Pt6STe5 in Cm by PET-MAD-S 1.6 (machine-learned potential) (remark: without LO-TO splitting) -> highest-frequency Γ mode without LO–TO splitting 289 1/cm